Computed values

crystal  symmetry  system  theory  hole mass (harmonic mean over directions) [m_e]
Ag2 Hf1 Se3  C2/m  3 GPa  r2SCAN  0.756